Simulation summary

amorphous SiO2 surface with 4.1 OH groups per nm², band of the Si-O stretch of OH bonded to Si (the higher in wavenumber of 2 such; one mode per cell) at the reacting site before the step O-H* + O-HfBr3* → (O)2HfBr2* + HBr (earlier: HfBr4 binds at O-H and loses Br as HBr), 1.5 nm² surface cell
functional: r2SCAN+rVV10
remark: not checked against measurements; one small patch, and a learned potential made the glass
infrared intensity (per cell, field normal to the surface): 8.3 km/mol